DFT results

clean W(110), reaction [C2H5O]* + Hf(NEtMe)4 → NEtMe* + [C2H5O]Hf(NEtMe)3 (Hf(NEtMe)4 = tetrakis(ethylmethylamido)hafnium) at a full inhibitor layer of ethanol (bound by EtOH → C2H5O* + ½ H2; 6.7 per nm²), 1.48 nm² cell
functional: rev-vdW-DF2//r2SCAN+rVV10
remark: not checked against measurements; a structure isn't fully relaxed; an inhibitor lifts off the surface, over an unknown barrier; from a constrained structure, not a true saddle
energy of the transition state with respect to the separated reactants: 4.41 eV
ETS − EIS, with the adsorbed state as initial state (IS): 5.07 eV

amorphous Si3N4 surface with 4.3 NH2 nm⁻² and 4.3 NH nm⁻², reaction RuO4 → RuO4* (in which the surface's Si-N bond parts) at a full inhibitor layer of 1,2,4-triazole (bound by triazole + NH2* → C2H2N3* + NH3; 3.4 per nm²), 1.16 nm² cell
functional: optB88-vdW//r2SCAN+rVV10
remark: not checked against measurements; a structure isn't fully relaxed; from a constrained structure, not a true saddle; its edge-sharing tetrahedra may be unusually reactive; one patch of a glass that a learned potential made; the slab has a lower form
energy of the transition state with respect to the separated reactants: 2.71 eV
ETS − EIS, with the adsorbed state as initial state (IS): 3.39 eV
TS energy on the inhibited surface relative to that on the uninhibited surface, each at its best site: 2.53 eV

bare Ru(0001), reaction Hf(NMe2)4 → Hf(NMe2)3* + NMe2* (Hf(NMe2)4 = tetrakis(dimethylamido)hafnium) at a full inhibitor layer of ethanethiol (bound by EtSH → C2H5S* + ½ H2; 6.3 per nm²), 1.57 nm² cell
functional: rev-vdW-DF2//r2SCAN+rVV10
remark: not checked against measurements; a structure isn't fully relaxed; from a constrained structure, not a true saddle
energy of the transition state with respect to the separated reactants: 4.39 eV
ETS − EIS, with the adsorbed state as initial state (IS): 4.88 eV
TS energy on the inhibited surface relative to that on the uninhibited surface, each at its best site: 6.95 eV

SiO2(101) surface in the α-cristobalite phase with a silanol number of 4.9 OH/nm² (single silanols), etch step (*O)3SnF + HF(g) → (*O)2SnF2···*OH (HF adding across the Sn-O back bond; Sn in place of the reacting Si atom), 1.63 nm² cell
functional: HSE06-D3(BJ)//r2SCAN+rVV10 with a ωB97M-V cluster correction
remark: r2SCAN+rVV10 missed its lab check on barriers
energy of the transition state with respect to the infinitely separated reactants: -0.20 eV
reverse activation barrier: 0.58 eV

a-TiO2 slab with 4.1 surface OH per nm², reaction O-H* + MoO2Cl2 → O-MoO2Cl* + HCl at a full inhibitor layer of 3-hexyne (bound by hexyne + H* → C6H11*; 2.7 per nm²), 1.46 nm² cell
functional: rev-vdW-DF2//r2SCAN+rVV10
remark: not checked against measurements; an unconfirmed saddle; one patch of a glass that a learned potential made
energy of the transition state with respect to the separated reactants: -0.29 eV
ETS − EIS, with the adsorbed state as initial state (IS): 0.24 eV
TS energy on the inhibited surface relative to that on the uninhibited surface, each at its best site: 0.33 eV

hydrogenated amorphous silicon-carbon alloy (a-SiC:H) with 42 at.% H (model composition Si40C44H60), reaction Si-H + HCl → Si-Cl + H2 of one molecule with one Si-H bond, at one 1.51 Å bond picked as typical, with the attacked Si bonded to 1 H and 3 C, and the leaving H to 1 Si
functional: r2SCAN on r2SCAN+rVV10 geometries
remark: barely checked against measurements; the glass is a bond-switching model; probably about 0.2 eV too low, to judge by coupled cluster on molecules
E(TS) − E(free molecule) − E(empty glass): 1.95 eV
activation barrier ΔE‡ referenced to the molecule's most stable precursor state at the bond: 1.60 eV

bare TiN(100), reaction [C5H7O2]* + Ru(EtCp)2 → EtCp* + [C5H7O2]Ru(EtCp)* (Ru(EtCp)2 = bis(ethylcyclopentadienyl)ruthenium) at a full inhibitor layer of acetylacetone (enol) (bound by Hacac → C5H7O2* + ½ H2; 3.4 per nm²), 1.78 nm² cell
functional: r2SCAN+rVV10
remark: not checked against measurements; a structure isn't fully relaxed; a surface atom is drawn up, over an unknown barrier; from a constrained structure, not a true saddle; its electronic state is in doubt
energy of the transition state with respect to the separated reactants: 7.30 eV
ETS − EIS, with the adsorbed state as initial state (IS): 7.91 eV

HfSiO4 with an amorphous structure, reaction Si-O + H2 → Si-H + H-O of one molecule with one Si-O bond, mean over 3 typical bonds
functional: r2SCAN on r2SCAN+rVV10 geometries
remark: barely checked against measurements; a learned potential made the glass; probably about 0.2 eV too low, to judge by coupled cluster on molecules; the search is unsure in glasses with a metal; at some sites the attacked bond doesn't fully break; at some sites a higher saddle may lie on the way
E(TS) − E(free molecule) − E(empty glass): 2.69 eV
activation barrier ΔE‡ referenced to the molecule's most stable precursor state at the bond: 2.65 eV

native oxide of tungsten, modeled as amorphous WO3 with 4.1 OH per nm², reaction MoCl5 → MoCl4* + Cl* at a full inhibitor layer of butanethiol (bound by BuSH + OH* → C4H9S* + H2O; 4.1 per nm²), less one molecule per cell,, 1.46 nm² cell
functional: HSE06-D3(BJ)//r2SCAN+rVV10
remark: not checked against measurements; from a constrained structure, not a true saddle; one patch of a glass that a learned potential made
energy of the transition state with respect to the separated reactants: -0.12 eV
ETS − EIS, with the adsorbed state as initial state (IS): 1.41 eV
TS energy on the inhibited surface relative to that on the uninhibited surface, each at its best site: 0.82 eV

a-Ta2O5 slab with 4.7 surface OH per nm², reaction [C6H5N]H* + HfCl4 → [C6H5N]HfCl3* + HCl at a full inhibitor layer of aniline (bound by aniline + OH* → C6H6N* + H2O; 3.9 per nm²), 1.27 nm² cell
functional: ωB97M-V//r2SCAN+rVV10
remark: not checked against measurements; one patch of a glass that a learned potential made; the slab has a lower form
energy of the transition state with respect to the separated reactants: 1.20 eV
ETS − EIS, with the adsorbed state as initial state (IS): 1.87 eV
adsorbed-product state energy with respect to the isolated reactants: 0.98 eV
ΔE, separated reactants → separated products: 1.02 eV

a-Al2O3 slab with 7.2 surface OH per nm², reaction [C8H17S]* + Mo(CO)6 → [C8H17S]Mo(CO)5* + CO at a full inhibitor layer of 1-octanethiol (bound by OctSH + OH* → C8H17S* + H2O; 4.5 per nm²), 1.11 nm² cell
functional: r2SCAN+rVV10
remark: not checked against measurements; a higher saddle may lie on the way; an unconfirmed saddle; one patch of a glass that a learned potential made; the slab has a lower form
energy of the transition state with respect to the separated reactants: 1.99 eV
ETS − EIS, with the adsorbed state as initial state (IS): 2.44 eV

clean Cu(111), reaction [C4H9O3P]H* + RuO4 → [C4H9O3P]RuO3(OH)* at a full inhibitor layer of butylphosphonic acid (bound by BuPO3H2 → PC4H10O3* + ½ H2; 5.4 per nm²), less one molecule per cell,, 1.48 nm² cell
functional: optB88-vdW//r2SCAN+rVV10
remark: not checked against measurements; its electronic state is in doubt; the reference layer relaxed to a lower form; the top may be a constrained point on the way into the layer
energy of the transition state with respect to the separated reactants: -0.04 eV

clean Pt(111), reaction MoCl5 → MoCl4* + Cl* at a full inhibitor layer of acetylacetone (enol) (bound by Hacac → C5H7O2* + ½ H2; 2.4 per nm²), 1.67 nm² cell
functional: optB88-vdW//r2SCAN+rVV10
remark: not checked against measurements; a higher saddle may lie on the way; a surface atom is drawn up, over an unknown barrier; an unconfirmed saddle; the inhibitors move aside, over an unknown barrier
energy of the transition state with respect to the separated reactants: 0.97 eV
ETS − EIS, with the adsorbed state as initial state (IS): 1.87 eV
TS energy on the inhibited surface relative to that on the uninhibited surface, each at its best site: 3.31 eV

B- and P-doped silica glass with B:P:Si = 3:2:14 (simulated as Si28B6P4O75), reaction P-O + NH3 → P-NH2 + H-O of one molecule with one P-O bond, at one 1.56 Å bond picked as typical, with the attacked P bonded to 4 O, and the leaving O to 1 P and 1 Si at an angle of 151° to the bond
functional: PBE0-D3(BJ) on r2SCAN+rVV10 geometries
remark: barely checked against measurements; the glass is a bond-switching model; probably about 0.2 eV too low, to judge by coupled cluster on molecules; the highest of 2 saddles; the H passes by way of another atom; a higher saddle may lie on the way
E(TS) − E(free molecule) − E(empty glass): 1.61 eV
activation barrier ΔE‡ referenced to the molecule's most stable precursor state at the bond: 1.93 eV

clean Mo(110), reaction [C6H17N2Si]* + Ru(tmm)(CO)3 → [C6H17N2Si]Ru(tmm)(CO)2* + CO (Ru(tmm)(CO)3 = tricarbonyl(trimethylenemethane)ruthenium) at a full inhibitor layer of bis(dimethylamino)dimethylsilane (bound by SiMe2(NMe2)2 → SiC6H17N2* + ½ H2; 2.0 per nm²), 1.54 nm² cell
functional: r2SCAN+rVV10
remark: not checked against measurements; from a constrained structure, not a true saddle; the true top may be higher
energy of the transition state with respect to the separated reactants: 1.54 eV
ETS − EIS, with the adsorbed state as initial state (IS): 2.02 eV

wurtzite CoO(0001) with 5.7 bridging OH per nm² (a model of cobalt's native oxide), reaction [C6H6N]* + Ru(EtCp)2 → EtCp* + [C6H6N]Ru(EtCp) (Ru(EtCp)2 = bis(ethylcyclopentadienyl)ruthenium) at a full inhibitor layer of aniline (bound by aniline + OH* → C6H6N* + H2O; 3.6 per nm²), less one molecule per cell,, 1.40 nm² cell
functional: rev-vdW-DF2//r2SCAN+rVV10
remark: not checked against measurements; from a constrained structure, not a true saddle; this method nearly closes the oxide's gap
energy of the transition state with respect to the separated reactants: 2.17 eV
ETS − EIS, with the adsorbed state as initial state (IS): 3.17 eV